Simulation summary

HSE06 hybrid DFT gives a N(i) center in BN (F-43m, no. 216) (charge 0, spin 1/2, about D2 symmetry, nucleus: B with 4 N at 1.44 to 1.60 Å, 1.44 Å from the atom with the most spin, mean of 4 alike) a quadrupole coupling eQVzz/h of ¹¹B of 0.70 MHz, a field-gradient asymmetry η of 0.26, a net spin on the atom (in its Voronoi cell) of 0.016 electrons, a net s spin on the atom (in its PAW sphere) of 0.003 electrons and a net p spin on the atom (in its PAW sphere) of 0.009 electrons.